crystal  system  method  remark  result
Si  Al–O complex (Al_Si–O_i), in its lowest form at each charge  hybrid DFT (HSE06)  -  relaxation volume in charge state +1 with the Fermi level at the valence band maximum 8.6 Å^3; relaxation volume (charge state +1, electron reservoir at the CBM) 5.8 Å^3; minimum dE_f/dε over defect orientations for biaxial tensile strain in the (001) plane, q = +1, EF at the VBM -140 meV/%; maximum dE_f/dε over defect orientations for biaxial tensile strain in the (001) plane, q = +1, EF at the VBM 81 meV/%; strain derivative of the defect formation energy for uniaxial stress along [110] (tensile strain positive), charge state +1, EF at the VBM, minimum over defect orientations -71 meV/%; formation energy change per unit tensile strain under [110] uniaxial stress, highest value over orientations, q = +1, EF at the valence band maximum 147 meV/%
near-interface oxygen vacancy in a-Al2O3/a-InGaZn4O7  2.2 Å into the amorphous InGaZn4O7 from interface 1, total charge 0, reaction: the O vacancy + H2 → 2 H on its cations  HISS  one path at one site in one model; not checked against measurements  EFS − E(site⁰) − E(H2, gas) -0.75 eV